Compound	Symmetry	Case	Method	Remark	Result	experiment
trigonal V2Fe(10-10)	#164	14.0 Å thick film	DFT-PBEsol	-	DOS within ~0.2 eV of EF 0.902 states/eV per atom	-
monoclinic PbCd3S4	#8	nitrogen-for-sulfur substitution (next to 3 Cd), 1 of 16 replaced	r2SCAN+rVV10	doubtful: it includes the strain energy of another functional's geometry	substitution energy 3.3 eV	-
MgZr	P4/nmm	(001) surface, 9.5 Å film	DFT-r2SCAN	-	surface energy per unit area 0.9 J/m2	-
CaMg6VO8	P4/mmm	-	DFT-HSE06	doubtful	computed width of the largest electronic gap close to EF 2.337 eV	-
CoRh3As4P4	P1	-	r2SCAN0	-	computed bandgap energy 1.6 eV	-
MgCd2HgTe4	I-42m	Ga substituting for Hg, 1 in 4	DFT (LDA)	doubtful	total magnetic moment per cell 0.488 Bohr magnetons; maximum site-projected spin moment 0.082 Bohr magnetons	-
La2Au4Ag3	Fmmm	(001) surface, 7.2 Å film	DFT-PBEsol	doubtful	electron work function 3.9 eV	-
tetragonal CoSn2 (cobalt distannide)	#140	platinum-for-tin substitution, 1 of 16 replaced	optB88-vdW	doubtful: it includes the strain energy of another functional's geometry	substitution energy -0.2 eV	-
tetragonal Hf2Si (dihafnium silicide)	#140	scandium-for-hafnium substitution, 1 of 16 replaced	DFT-r2SCAN	-	unit-cell edge length a 6.570 angstrom; cell length c 5.171 angstrom; mean dopant-site bond length (CN = 15) 3.180 angstrom; per-atom volume change ΔV/V0 0.395 %	-
InAlO3	R3c	(11-20) surface, 5.1 Å film	PBEsol+D3(BJ)	-	electron affinity (EA) 4.7 eV	-
orthorhombic MgZn2O3	#38	iron-for-zinc substitution (site 3 of 4), 1 of 8 replaced	DFT-r2SCAN	-	total magnetic moment per cell 4.062 Bohr magnetons; maximum site-projected spin moment 3.433 Bohr magnetons	-
tetragonal CsIF(101)	#139	8.5 Å thick film	DFT-r2SCAN	-	surface energy per unit area 0.1 J/m2	-
V6W5Mo	Immm	(001) surface, 6.4 Å film	BEEF-vdW	-	DOS within ~0.2 eV of EF 1.166 states/eV per atom	-
α-arsenic(III) telluride	-	-	LC-ωPBE	-	computed width of the largest electronic gap close to EF 4.676 eV; computed energy of the lowest unoccupied state relative to the highest occupied state 4.676 eV	band gap 1.0 eV (monoclinic, 0 K)
tetragonal ZrPd2Si2	#139	neutral missing zirconium atom, 25-atom cell, chemical potentials of the pure elements	DFT-r2SCAN	-	ΔEf 3.6 eV	-
tetragonal NbCuAl	#107	neutral copper antisite on the niobium site, 27-atom supercell	r2SCAN+SOC	-	DOS within ~0.4 eV of EF 0.406 states/eV per atom	-